DFT results

At the r2SCAN+rVV10 level, monoclinic SrBi₄S₇ [Cm] shows a CBM effective mass of 0.34 mₑ.
At the r2SCAN+rVV10 level, BaGaSbS4 [P21/m] shows a CBM effective mass of 1.20 mₑ.
According to r²SCAN, triclinic KCuP₃O₉ [P1] has a CBM effective mass of 13.00 mₑ.
At the r²SCAN level, tetragonal Zn(BH₄)₂ [I4₁22] shows a CBM effective mass of 0.65 mₑ.
According to r²SCAN, monoclinic (NH₄)₃Ga₂(PO₄)₃ [C2/c] has a CBM effective mass of 0.49 mₑ.
At the r2SCAN+rVV10 level, monoclinic K₂CaCeSe₄ [P2/m] shows a CBM effective mass of 35.00 mₑ.
At the r²SCAN level, monoclinic K₂LiBS₃ [C2] shows a CBM effective mass of 3.20 mₑ.
According to HSE06+SOC, tellurobismuthite (dibismuth tritelluride) has a CBM effective mass of 0.16 mₑ. Experiment gives it an electron mass of 0.58 m_e (tetradymite, density-of-states).
At the r²SCAN level, FeAsTe [P21] shows a CBM effective mass of 2.90 mₑ.
According to r²SCAN, orthorhombic KSrF₃ [Pnma] has a CBM effective mass of 0.57 mₑ.
According to r²SCAN, tetragonal PbPa₂NpO₈ [I4̄m2] has a CBM effective mass of 4.60 mₑ.
At the r2SCAN+rVV10 level, orthorhombic C₁₀H₈N₆Se₂Zn [Cmce] shows a CBM effective mass of 2.00 mₑ.
At the r2SCAN+U level, KFeCr2O7(O2) [P21/m] shows a CBM effective mass of 1.80 mₑ.
At the r²SCAN level, CuPH2Se4 [P1] shows a CBM effective mass of 1.50 mₑ.
According to r2SCAN+U, AcCoAsO6 [C2] has a CBM effective mass of 17.00 mₑ.
According to r²SCAN, orthorhombic CsYZnO₃ [Cmcm] has a CBM effective mass of 0.39 mₑ.
According to r2SCAN+rVV10, (NH4)3P3O6N3H3·H2O [P21] has a CBM effective mass of 0.53 mₑ.
At the r2SCAN+U level, NiGa2O4 [Imma] shows a CBM effective mass of 0.29 mₑ.
At the r²SCAN level, orthorhombic YBiRu₂O₇ [Imma] shows a CBM effective mass of 2.20 mₑ.
According to r2SCAN+rVV10, Ag2HgSnTe2S2 [C2] has a CBM effective mass of 0.09 mₑ.
At the r2SCAN+rVV10 level, monoclinic Se₂S [C2] shows a CBM effective mass of 0.38 mₑ.
According to r2SCAN+U, triclinic AgFeV₂O₇ [P1̄] has a CBM effective mass of 4.60 mₑ.
At the r2SCAN+rVV10 level, triclinic C₁₄H₉CuN₆S [P1̄] shows a CBM effective mass of 3.00 mₑ.
According to r2SCAN+rVV10, rhombohedral cobalt diperchlorate (Co(ClO₄)₂) [R3̄] has a CBM effective mass of 37.00 mₑ.